Simulation summary

[LAK on r2SCAN geometries] non-crystalline In–Ga–Zn oxide with [In]:[Ga]:[Zn] = 1:4:1, nearest metal to an H on metal at an O vacancy holding one H (charge +1) (remark: such values missed their lab check; a learned potential made the glass): absolute ⁷¹Ga C_Q (mean of 21 sites where that metal is Ga) = 21.2 MHz, smallest absolute ⁷¹Ga NQCC (C_Q) across 21 sites where that atom is Ga = 11.0 MHz, ⁷¹Ga QCC magnitude (C_Q), max. of 21 sites where the metal is Ga = 28.3 MHz, standard deviation (1σ) of the magnitude of the ⁷¹Ga quadrupolar coupling constant C_Q over 21 sites where that atom is Ga = 5.0 MHz, site-averaged size of the nuclear quadrupole coupling constant C_Q of ⁷¹Ga over 14 sites with 3 O and 1 H neighbors = 22.4 MHz, site-averaged size of the nuclear quadrupole coupling constant C_Q of ⁷¹Ga over 7 sites with 4 O and 1 H neighbors = 18.7 MHz
[DFT (r2SCAN)] non-crystalline In-Ga oxide of metal composition In:Ga = 2:1, metal with a share of the trapped electrons at an O vacancy (charge 0) (remark: such values missed their lab check; a learned potential made the glass; some sites may ionize in a larger cell; some sites aren't minima in HSE06; some sites include a lasting rearrangement of the glass): absolute ⁷¹Ga C_Q (mean of 16 sites where that metal is Ga) = 16.4 MHz, smallest absolute ⁷¹Ga NQCC (C_Q) across 16 sites where that atom is Ga = 9.1 MHz, ⁷¹Ga QCC magnitude (C_Q), max. of 16 sites where the metal is Ga = 29.7 MHz, standard deviation (1σ) of the magnitude of the ⁷¹Ga quadrupolar coupling constant C_Q over 16 sites where that atom is Ga = 5.6 MHz, mean abs. C_Q(⁷¹Ga), 12 GaO_3 sites = 15.5 MHz, mean abs. C_Q(⁷¹Ga), 4 GaO_4 sites = 19.2 MHz